- amorphous In-Ga-Zn-O (In:Ga:Zn = 2:2:1), Ga atom (bonded to 5 O; 3.96 Å from the defect) at interstitial H (charge -1; as H on metal; nearest metals In at 1.9 Å, In at 2.0 Å, In at 2.2 Å, Zn at 2.9 Å and Ga at 3.2 Å): HSE06 on r2SCAN geometries (remark: such values missed their lab check; a learned potential made the glass; usually not the lowest form at this charge) NQCC C_Q for Ga-71 17.2 MHz
- reduced-density amorphous InGaZnO4 (ρ = 4.75 g cm⁻³), Ga atom (bonded to 5 O; to 4 O without the defect; 3.96 Å from the defect) at an O vacancy (charge +2; the missing O was bonded to 1 In, 1 Ga and 1 Zn; nearest metals Zn at 2.0 Å, In at 2.3 Å, Ga at 2.9 Å, Zn at 3.2 Å and Ga at 3.3 Å): r2SCAN (remark: such values missed their lab check; a learned potential made the glass; the sign means little, as η is near 1) NQCC C_Q for Ga-71 -27.5 MHz, EFG asymmetry parameter η 0.90
- amorphous In-Ga-Zn-O (In:Ga:Zn = 4:1:1), Ga atom (bonded to 4 O at 1.81 to 1.88 Å) (the lower in coupling of 2 such), pristine structure from quench run 2: LAK on r2SCAN geometries (remark: such values missed their lab check; a learned potential made the glass) NQCC C_Q for Ga-71 14.2 MHz
- a-Ga2O3, Ga atom (bonded to 5 O; 3.90 Å from the defect) at an O vacancy (charge 0; the missing O was bonded to 2 Ga; nearest metals Ga at 1.3 Å, Ga at 1.6 Å, Ga at 3.0 Å, Ga at 3.5 Å and Ga at 3.7 Å): r2SCAN (remark: such values missed their lab check; a learned potential made the glass; includes a lasting rearrangement of the glass) NQCC C_Q for Ga-71 -18.9 MHz, EFG asymmetry parameter η 0.09